compound; space group; system; theory; remark; result
β-gallium sesquioxide; C2/m, no. 12; Ca-for-Ga substitution (CaGa), +1 charge state, total spin 1, Ga site with 6 bonds to O averaging 2.00 Å, approximate point group C1; PBEsol on HSE06 geometries; -; "total spin-up minus spin-down population of the Ca atoms 0.00 electrons; total spin-up minus spin-down population of the Ga atoms -0.03 electrons; total spin-up minus spin-down population of the O atoms 2.03 electrons"
Ga/P co-substituted rutile TiO2 (1 Ga and 1 P per 16 f.u., each replacing one Ti); -; most stable configuration found, fully relaxed cell, P1 symmetry, parent rutile axes a ≤ b, monodomain response at 0 K and fixed strain; DFT (PBEsol); "the same calculation in r2SCAN+rVV10 missed its lab check; the rutile cell can't hold a distortion that may lower it; seems to include a switch that may be irreversible; the cell is polar, so this may be a frozen ferroelectric's response; undoped rutile TiO2 comes out much too soft"; "c-axis relative permittivity between −1 and +1 MV/cm 191; field-induced polarization at 1 MV/cm along c (stiffer field polarity) 12.66 μC cm⁻²; volumetric energy density stored at a c-axis bias of 1 MV/cm of the stiffer polarity 6.18 J/cm³; electric polarisation induced by a 1 MV/cm field in the more polarisable sense of the c axis 21.07 μC cm⁻²; dielectric energy storage density at 1 MV/cm along the more polarizable of the +c and −c directions 7.77 J/cm³"
amorphous In-Zn oxide (In:Zn = 2:1); -; "O atom (bonded to 4 In; 2.87 Å from the defect) at an O vacancy (charge +2; the missing O was bonded to 3 In; nearest metals In at 2.3 Å, In at 2.7 Å, In at 2.8 Å, Zn at 2.9 Å and Zn at 3.0 Å)"; DFT (r2SCAN); "not checked against measurements; a learned potential made the glass; includes a lasting rearrangement of the glass; without the cell's charged background, about 0.2 eV higher per unit of positive charge; with the core hole its sign may differ"; "O 1s binding energy shift without final-state effects, relative to the O average in the defect-free film -0.10 eV; change in the atom's initial-state O 1s binding energy on introducing the defect 0.43 eV"
α-Al2O3; R-3c; Bi on Al's site, charge +2, no free-carrier scattering, 1e20 defects/cm³, averaged over directions; HSE06 (partly with r2SCAN force constants) + T-matrix and Boltzmann transport; "the same calculation in r2SCAN missed its lab check on dopants that give free carriers; may not be converged in the phonon mesh"; phonon thermal conductivity at room temperature with the defect's mass mismatch but unchanged force constants 26.2 W/m-K
(0001) face of beta-Si3N4 carrying 6.0 NH2 sites and 6.0 NH sites per nm²; -; "band of the bend of NH bonded to two Si (the higher in wavenumber of 2 such; one mode per cell) at the reacting site before the step N-H* + N-Hf(NH2)3* → (N)2Hf(NH2)2* + NH3 (earlier: HfCl4 binds at N-H and loses Cl as HCl, then NH3 replaces the grafted group's Cl with NH2, releasing HCl (three times)), cell covering 1.5 square nanometres"; DFT (PBEsol); "not checked against measurements; rough, from few k-points"; infrared band strength per cell, summed over the two in-plane axes 410 km/mol
a Si vacancy with added H near the interface of HfSiO4 on Si(001); -; 3.1 Å into the Si from interface 1, the upper (001) face of Si against HfSiO4; DFT (r2SCAN); "one site in one model; this method missed its lab check"; "Si–H bond length in charge state 0 1.506 Å; harmonic wavenumber of the Si-H stretching vibration for charge state 0 2063 cm^-1; anharmonic Si-H stretch wavenumber, charge state 0 1974 cm^-1; harmonic ω(Si-D) at charge state 0 1484 cm^-1; Si-D stretch frequency including anharmonicity, defect charge 0 1438 cm^-1"
hexagonal gallium mononitride; -; Re-for-Ga substitution (ReGa), defect charge +2, total spin 1, approximate point group C3v; DD-PBE0 on HSE06 geometries; -; "total spin-up minus spin-down population of the Ga atoms 0.18 electrons; total spin-up minus spin-down population of the N atoms 0.47 electrons; total spin-up minus spin-down population of the Re atoms 1.34 electrons"
bare TiN(100); -; reaction SiHCl3 → SiHCl2* + Cl* (dissociative adsorption), 1.16 nm² cell; r2SCAN+rVV10; this method missed its lab check on barriers; "activation energy with respect to the adsorbed reactant 0.39 eV; transition-state energy relative to the separated reactants -1.58 eV; ΔE‡_rev 0.25 eV"